ordered Ge0.25Si0.75O2 (Cmmm, #65) was studied in hybrid DFT (HSE06), where its computed maximum bandgap in the neighbourhood of the Fermi energy equals 5.993 eV and its computed energy gap between occupied and unoccupied states equals 5.993 eV.

Within DFT-LDA, Mg5O6Zn (Amm2, #38) is found to have a computed maximum bandgap in the neighbourhood of the Fermi energy of 2.195 eV and a computed energy gap between occupied and unoccupied states of 2.195 eV.

A neutral Al-on-In antisite in InAl2PAs2 (Cm) (30-atom cell) was studied in HSE06@PBE, where its computed maximum bandgap in the neighbourhood of the Fermi energy equals 2.204 eV and its computed energy gap between occupied and unoccupied states equals 2.204 eV.

Within HSE06+D3(BJ), Bi2O2Se (I4/mmm, #139) is found to have a computed maximum bandgap in the neighbourhood of the Fermi energy of 1.144 eV and a computed energy gap between occupied and unoccupied states of 1.144 eV.